{"compound": "amorphous SiO2 with 4.1 Si-CH3 per nm²", "system": "surface C atom (bonded to 3 H, and to F of the adsorbate; 1.4 Å below the adsorbate-free surface's top heavy atom) beside reacted XeF2 (split into Xe (with no bond to the surface), CH3F (with CH3 from the slab, with no bond to the surface) and F (on Si)), coverage 0.69 per nm²", "method": "HSE06 ΔSCF on r2SCAN+rVV10 geometries", "remark": "its lab check passed, but had no case like this; one small patch, and a learned potential made the glass; other products may be lower", "C 1s core-electron binding energy (CEBE) from the adsorbate-free substrate's vacuum level on a scale anchored to one measured line [eV]": 291.91}